Computed values

With PBEsol on r2SCAN geometries, we obtain for Ca diffusion via vacancies in vanadium aluminum carbide (P6_3/mmc, hexagonal) (substituting for Al, as a complex with a vacant Al site) (remark: not checked against measurements) a solute-vacancy binding energy (positive if they attract) of 0.13 eV.
With LC-ωPBE-D3(BJ)/SMD//B3LYP-D4, we obtain for Si–O bond cleavage in Si(OH)3-OSi(OSiH3)3 (a cluster model of SiO2) by HF together with H3O⁺ in aqueous solution (reactants plus 3 explicit H2O, preformed etchant complex conc. 1 M, associative mechanism) (remark: this method missed its lab check; in ωB97M-V/SMD it lies below a neighboring minimum, so is no barrier from that side) a Gibbs energy of the second transition state relative to the separated reactants (H transfer, 25 °C) of 34.1 kJ/mol.
Calculations on gaseous In(tBu)3 (from the crystal with space group P21/c, 4 formula units per primitive cell) with rev-vdW-DF2 yield a lowest harmonic wavenumber of 9 cm-1.
Calculations on an O atom (bonded to 1 Ga and 3 Zn; to 1 In, 1 Ga and 2 Zn without the defect; 3.51 Å from the defect) at interstitial H (charge -1; as a hydroxyl; nearest metals Zn at 2.3 Å, Zn at 2.7 Å, Zn at 2.7 Å, Ga at 2.8 Å and In at 2.8 Å) in amorphous In-Ga-Zn oxide (In:Ga:Zn = 1:1:4) with LAK on r2SCAN geometries (remark: such values missed their lab check; a learned potential made the glass; metals trap two of the electrons, and in HSE06 such forms are almost never as stable as charge +1; includes a lasting rearrangement of the glass) yield a quadrupole coupling C_Q of ¹⁷O of -2.45 MHz.
With PBE0-D3(BJ)//ωB97X-D3(BJ), we obtain for the reactant complex of the gas-phase protolysis Ti(CH3O)2Cl2 + CH3OH → Ti(CH3O)3Cl + HCl (singlet) (remark: not checked against measurements) an enthalpy at 298 K relative to the separated reactants of -45.3 kJ/mol.
With DFT-HSE06, we obtain for Be incorporated on the Si sublattice next to Ti incorporated on the Si sublattice in 4H-silicon carbide (minimum-energy configuration at every charge state) (remark: the spin is unsure; not checked against measurements) a change in formation energy at a hydrostatic volume change of -1.5% (charge 0) of 85 meV, a change in formation energy at a hydrostatic volume change of +1.5% (charge 0) of -91 meV, a change in formation energy at -2% biaxial strain in the (001) plane (charge 0) of 217 meV, a change in formation energy at +2% biaxial strain in the (001) plane (charge 0) of -366 meV, a change in formation energy at -1% strain under uniaxial stress along [100] in the most favourable orientation (charge 0) of 26 meV and a change in formation energy at +1% strain under uniaxial stress along [100] in the most favourable orientation (charge 0) of -82 meV.
Calculations on intact adsorbed Si(OEt)4 on ZrO2(-111) (monoclinic, clean surface) (surface coverage 0.75 nm⁻²) with r2SCAN on r2SCAN+rVV10 geometries yield a shift of the vacuum level by the adsorbate (relative to the adsorbate-free surface) of -1.00 eV.
With optB88-vdW//rev-vdW-DF2, we obtain for CH3C(CH3)CH3(ads) → CH3C(CH2)CH3(ads) + H(ads) on RuAl(110) with mixed Al/Ru termination (remark: not checked against measurements) a reaction energy (each species adsorbed separately) of -0.78 eV.
With DFT-HSE06, we obtain for a •N≡Ga3 dangling bond with an added Cl, near the interface of Si3N4 on polar-face Al0.25Ga0.75N (N-face Al0.25Ga0.75N(000-1)/Si3N4, interface no. 2, 1.0 Å on the Al0.25Ga0.75N side) (remark: one site in one model; the passivant also bonds to other atoms) a net spin moment (charge state 0) of 0.00 μB, a length of the Cl atom's shortest bond, to N (charge state 0) of 1.736 Å and an intrinsic atomic orbital (IAO) charge of the Cl atom (charge state 0) of 0.29 e.
Calculations on the band of the twist of NH2 bonded to Hf and Si (mixed with the wag of NH2 bonded to Hf and Si; the higher in wavenumber of 2 such; one mode per cell) at the reacting site after the step N-HfCl(NH2)2* + NH3 → N-Hf(NH2)3* + HCl (earlier: HfCl4 binds at N-H and loses Cl as HCl, then NH3 replaces the grafted group's Cl with NH2, releasing HCl (twice)) on β-Si3N4(0001) surface terminated with 6.0 NH2 and 6.0 NH per nm² (1.5 nm² per periodic cell) with rev-vdW-DF2 (remark: not checked against measurements; the product may have lower forms) yield an infrared intensity (per cell, field normal to the surface) of 3.1 km/mol.
With rev-vdW-DF2, we obtain for a bilayer of BiTeCl (Cl-Bi-Te from the bottom) on BiTeCl (Te-Bi-Cl from the bottom) in AbC AbC stacking (anion positions in capital letters, lowest atomic plane first) (remark: not checked against measurements) a valence band maximum relative to the vacuum above of -5.998 eV.
Calculations on gaseous HNC (name: hydrogen isocyanide) with binary-encounter-Bethe (BEB) theory on G0W0 levels//ωB97X-D3(BJ) (remark: not checked against measurements) yield an electron energy at the peak of the ionization cross section of 82 eV.
Calculations on the reaction Ni(tmeda)Cl2(g) + HCOOH(g) → Ni(s) + tmeda(g) + CO2(g) + 2 HCl(g) (tmeda: tetramethylethylenediamine) with r2SCAN+rVV10//rev-vdW-DF2 (remark: this method missed its lab check, putting depositions too far uphill) yield an electronic reaction energy of 1.48 eV, a reaction free energy with each gas at 1 bar (200 °C) of -0.22 eV, a reaction free energy with each gas at 1 bar (300 °C) of -0.52 eV and a reaction free energy with each gas at 1 bar (400 °C) of -0.81 eV.
Calculations on single-layer HfOF2 with the NbOI2-type structure (PE phase, fixed FE cell) with DFT (LDA) (remark: not checked against measurements; it has no polar well) yield an energy relative to the polar form of 0.0 meV per 8-atom cell.
With DD-PBE0 on r2SCAN geometries, we obtain for amorphous Zr2Al2O7 with one added Rh atom (total charge +1, sample mean over the set of cells) (remark: not checked against measurements; a learned potential made the glass; an electronic state is unsure; a lower path may be missing) a barrier to migrate 10 Å from its lowest site of 2.83 eV.
With ωB97M-V/SMD//B3LYP-D4 with no outer waters, we obtain for [Ru(CH2N5)(CH3N5)(OH)2(H2O)2](aq) (octahedral, doublet, ligand bound by 2 ring N, protonated at ring N; ligand, in any protonation state: 5-aminotetrazolate) a HOMO energy of -8.224 eV, a LUMO energy (may be a diffuse state) of 0.084 eV, a continuum solvation energy of -185.0 kJ/mol and a dipole moment of 9.17 D.
With rev-vdW-DF2//r2SCAN+rVV10, we obtain for the etch reaction CuI(s) + PMe3(g) → CuI(PMe3)(g) of periodic bulk crystal of CuI (F-43m) (remark: only r2SCAN+rVV10 has a lab check's verdict) an overall reaction energy per atom removed of 0.09 eV.
With r2SCAN with a full core hole, we obtain for an O atom (neighbours Ga at 1.88 Å (which has 4 O), Ga at 1.88 Å (5 O), In at 2.07 Å (5 O); 3.93 Å from the defect) at an O vacancy (charge 0; the missing O was bonded to 2 In, 1 Ga and 1 Zn; nearest metals Zn at 1.5 Å, In at 1.9 Å, Ga at 2.1 Å, In at 3.0 Å and Ga at 3.6 Å) in InGaZnO4 (amorphous, quench rate = 3 K/ps) (remark: such values missed their lab check; a learned potential made the glass; includes a lasting rearrangement of the glass) a shift of the onset of the O K-edge absorption (relative to the same atom without the defect) of 0.23 eV and a shift of the centroid of the O K-edge absorption (relative to the same atom without the defect) of -0.02 eV.
Calculations on diffusion of the interstitial N along the Σ5 (210)[001] symmetric tilt grain boundary in CsCl-type NiAl with DFT-r2SCAN (remark: not checked against measurements) yield a segregation energy from the same defect in bulk NiAl (negative if bound) of -1.75 eV.
Calculations on a surface O atom (bonded to 3 La, and to Al of the adsorbate; 0.3 Å below the adsorbate-free surface's top heavy atom) beside the adsorbed product of the step O-AlCl2* + H2O → O-AlCl(OH)* + HCl (earlier: AlCl3 monomer binds at O-H and loses Cl as HCl) on hexagonal La2O3(0001) hydroxylated to 10.0 OH groups/nm² (surface coverage 0.83 nm⁻²) with r2SCAN ΔSCF on r2SCAN+rVV10 geometries (remark: its lab check passed, but had no case like this; one of several forms of this termination; the surface is metastable, as it has a lower form; the substrate's O line converged slowly; the product may have lower forms) yield an initial-state part of the O 1s shift (relative to the substrate's own line) of 0.01 eV.
With DD-PBE0 on HSE06 geometries, we obtain for Hf incorporated on the Al sublattice next to an Al vacancy in wurtzite aluminum nitride (P6_3mc, hexagonal) (charge 0, spin 1, about Cs symmetry, nucleus: N with 3 Al at 1.87 to 1.89 Å, with the most spin, mean of 2 alike) an isotropic ¹⁴N hyperfine coupling a of 14.1 MHz, an axial ¹⁴N hyperfine coupling b (A∥ = a + 2b) of 18.9 MHz, a quadrupole coupling eQVzz/h of ¹⁴N of 5.58 MHz and a net spin on the atom (in its Voronoi cell) of 0.840 electrons.
With rev-vdW-DF2, we obtain for B_Ti in TiSi(210) (Si/Ti-terminated, site depth 3.1 Å) (lattice constants b < c < a, B shifts off the site in the relaxed structure) (remark: this method missed its lab check on pure metals; metastable, as the impurity lies lower away from the site) a substitution energy (B taken from gaseous BH3 minus 3/2 H2, Ti returned to solid Ti) of 3.31 eV and a segregation energy (from the like site 5.1 Å deep, negative if this site is favored) of 0.64 eV.
With r2SCAN molecular dynamics, we obtain for the recoil ejection of O from the surface of clean TiN(100) surface after addition of 11.2 O/nm² (10.04 eV O recoil perpendicular to and away from the surface, outermost site, 2 O–Ti surface bonds, cell area 0.71 nm², 0 K, one run) a magnetic moment within the O's atomic spheres (at 67.96 fs) of 1.31 μB.
Calculations on an O atom (bonded to 3 Ga; 2.91 Å from the defect) at an O vacancy holding one H (charge +1; as H on metal; the missing O was bonded to 3 Ga; nearest metals Ga at 2.0 Å, Ga at 2.0 Å, Ga at 2.2 Å, Ga at 3.1 Å and Ga at 3.3 Å) in Ga2O3 in the amorphous state with DFT-r2SCAN (remark: such values missed their lab check; a learned potential made the glass) yield a quadrupole coupling C_Q of ¹⁷O of 4.45 MHz and a field-gradient asymmetry η of 0.51.
With RPBE + transition-state theory with a kT/h prefactor, we obtain for a near-interface O dangling bond bonded to two Al for a-Al2O3 on 1L-MoS2 (2.1 Å into the amorphous Al2O3 from interface 2, total charge 0, reaction: O-H → bare O + H on a nearby anion) (remark: one path at one site in one model; not checked against measurements) a log10 of the zero-point-corrected forward rate per second (at 125 °C) of -3.0, a log10 of the zero-point-corrected forward rate per second (at 400 °C) of 3.7, a log10 of the zero-point-corrected reverse rate per second (at 125 °C) of 7.9 and a log10 of the zero-point-corrected reverse rate per second (at 400 °C) of 10.2.
Calculations on a substitutional Y dopant in diamond cubic silicon (relaxed off-site Y configuration, +1 charge state) with r2SCAN + T-matrix (remark: not checked against measurements; rough, as its electronic state depends on the k-points; sensitive to a small gap between the defect's levels) yield a lowest resonant phonon-scattering frequency (sharp or broad, from the scattering phase shifts) of 1.7 THz.
With DFT-r2SCAN, we obtain for cleavage on the (110) plane of CoSi (P213) (B20 structure, cut between atomic planes 0.39 Å apart, with Si outermost on both sides) (remark: not checked against measurements; r2SCAN probably overstates the clean faces' magnetism) a relaxed work of separation (both faces together, in the 1×1 cell) of 4.15 J/m², a rigid work of separation (both faces together, unrelaxed) of 4.35 J/m², a peak traction (in rigid separation) of 39.0 GPa, an opening at the peak traction of 0.52 Å and a rigid work of separation per broken bond of 0.33 eV.
With harmonic transition-state theory on r2SCAN+rVV10//rev-vdW-DF2, we obtain for the reaction Ti(CH3)Cl3* → Ti(CH2)Cl3* + H* on Si-terminated C54-TiSi2(111) precovered with 17.6 H per nm² (slab cell with a surface area of 1.36 nm²) (remark: the same calculation in rev-vdW-DF2 missed its lab check on clean surfaces' barriers; the surface itself rearranges; the layer rearranges into a higher form than its reference, and a lower one may exist; it may split as it lands; the layer has a lower arrangement that the search missed; the search may have missed a lower arrangement of the layer; may include a further rebuilding of the surface; may be too fast, as any rise to the separated fragments isn't counted) a log10 of the forward rate constant in s⁻¹ (200 °C) of -2.1, a log10 of the forward rate constant in s⁻¹ (300 °C) of 0.6 and a log10 of the forward rate constant in s⁻¹ (400 °C) of 2.4.
With DLPNO-CCSD(T)/CBS//B3LYP-D4 plus ωB97M-V/SMD solvation, we obtain for the aqueous-phase oxidation of Si(SiH3)(OH)2-SiH3 (a model cluster for silicon) by ClO⁻ at the Si-Si bond (oxidation by a one-step mechanism, 1 mol dm⁻³ etchant, 3 explicit water molecules added) (remark: this method missed its lab check; the change with temperature is unreliable; only the oxidant's O transfer was searched, and its Cl transfer may be much faster) a log10 of the Eyring rate per bond in s⁻¹ (80 °C, 1 mol/L of etchant) of 4.6.
Calculations on the recoil ejection of GeCl from the surface of Si0.5Ge0.5(100)-(2×1), with one H on each dimer atom, then modified (H replaced by Cl: 4.9 per nm²) (kick along the outward normal to the group GeCl as a whole, which has 2 Ge-Si and 1 Ge-Ge bonds to the surface and whose Ge lies 2.10 Å below the highest atom, 1.22 nm² cell at 0 K, one trajectory after a recoil of 7.221 eV) with r2SCAN molecular dynamics yield a kinetic energy of the GeCl along the normal (at 16.19 fs) of 6.25 eV, a kinetic energy of the GeCl along the normal (at 31.59 fs) of 4.50 eV, a kinetic energy of the GeCl along the normal (at 51.39 fs) of 2.79 eV, a kinetic energy of the GeCl along the normal (at 75.59 fs) of 1.94 eV, a kinetic energy of the GeCl along the normal (at 104.19 fs) of 1.37 eV and a kinetic energy of the GeCl along the normal (at 139.39 fs) of 0.87 eV.
With HSE06 on r2SCAN+rVV10 geometries, we obtain for tetragonal (P42/nmc) ZrO2 with Er on 6.25% of the cation sites and compensating vacancies on 1.56% of the O sites (clamped to the polar phase's (001) plane at -2% biaxial strain, in its own lowest orientation, one quasi-random Zr30Er2O63 cell) (remark: not checked against measurements; 4f levels left out) a highest filled level relative to the polar Pca21 film's (aligned at the anions) of -0.06 eV and a lowest empty level relative to the polar Pca21 film's (aligned at the anions) of 0.67 eV.
With rev-vdW-DF2, we obtain for Ni(cyclo[CCHCHCHCH])Cp adsorbed on Ni/Si-terminated NiSi(010) (axes b < a < c) (remark: an adsorbate's ring lies on the surface, and has nearly left its metal) a shortest bond from adsorbate Ni to surface Si of 2.20 Å, a shortest bond from adsorbate Ni to surface Ni of 2.50 Å, a shortest bond from adsorbate C to surface Ni of 2.11 Å, a shortest bond from adsorbate C to surface Si of 1.94 Å, a longest Ni-C bond length within the adsorbate of 2.06 Å and a longest C-C bond length within the adsorbate of 1.55 Å.